First-principles data

According to r2SCAN+rVV10, the (120) surface of HfSn2S4 (Pbam) has a surface energy of 0.24 J m-2.
According to Meep, on r2SCAN with the gap of HSE06, Zr2TiIr3BiSb2 (I-4m2) has a WGP ER (λ = 365 nm) of 55.1 dB and an optical transmission through the wire-grid polarizer (WGP) at 365 nm of 56 %.
At the PBEsol level, WRe (P4/nmm) shows a bulk modulus B of 343 GPa.
At the r2SCAN+U level, Cu3CdO4 (Pm-3n) (remark: with a line 93% as strong at 382 cm⁻¹) shows a frequency ω of the phonon with the highest infrared intensity of 511 1/cm.
According to r2SCAN+rVV10, the (110) surface of LaInBiSb (P21/m) has a surface energy of 0.76 J m-2.
At the r2SCAN with independent particles and HSE06's gap, where absorption reaches 1 per μm level, Ag2WO4 (Pnnm) (remark: 0.49 eV above the gap) shows a photon energy at which the absorption coefficient reaches 1 μm⁻¹ of 3.82 eV.
At the r2SCAN+rVV10 level, Sn3P4 (P-43m) shows a density ρ of 4.58 g/cc, a ΔE vs. competing phases of 90 meV atom⁻¹ and a cohesive energy per atom of 3.47 eV per atom.
At the r²SCAN level, CeCmO4 (P2_1/m) shows a maximum local magnetic moment of 5.91 μB, a saturation magnetization of 0.93 T, an absolute spin polarisation at the Fermi level of 100 % and an E(lowest non-FM order) − E(FM) of 7 meV per magnetic atom.